Simulation summary

Crystal  Case  Method  Remark  Result
wurtzite GaN doped with 12.5% Sc on the cation sites  σ = 0, single SQS configuration, Ga₄₂Sc₆N₄₈  r2SCAN+rVV10  -  ECN of Ga 4.0; mean Ga bond length 1.950 angstrom; ECN of Sc 4.0; mean Sc bond length 2.065 angstrom; ECN of N 4.0; mean N bond length 1.961 angstrom
ligand redistribution SiH(CH₃)₃(g) + Zn(C₂H₅)₂(g) → Si(CH₂CH₃)(CH₃)₃(g) + ZnH(C₂H₅)(g)  -  r2SCAN-D4//ωB97X-D3(BJ)  not checked against measurements  heat of reaction ΔH at 298 K -26.6 kJ/mol